Simulation summary

Compound & Space group & Method & VBM-referenced center of mass of the occupied Au 5d partial DOS [eV] & Electron occupation of the 4p subshell per selenium atom & VBM-referenced center of mass of the occupied Se 4p partial DOS [eV] \\
\hline
AuBaGdSe₃ & Cmcm & r2SCAN+rVV10 & -3.87 & 4.9 & -2.57 \\